Simulation summary

We ran optB88-vdW//rev-vdW-DF2 on the HCOOH* + Cl* → HCOO* + HCl* step on the (321) surface of Mo (remark: not checked against measurements) and found that its reaction energy with each species adsorbed separately is 1.32 eV.